First-principles data

monoclinic hafnium dioxide (space group P21/c, #14), Sn_Hf–N_i center, charge 0, spin 1/2, about C1 symmetry, nucleus: O with 4 Hf at 2.13 to 2.28 Å, 3.59 Å from the atom with the most spin
functional: r²SCAN on HSE06 geometries
remark: in a test radical the isotropic part was over 25% off the all-electron value
isotropic ¹⁷O hyperfine coupling a: -5.04 MHz
axial ¹⁷O hyperfine coupling b (A∥ = a + 2b): -1.62 MHz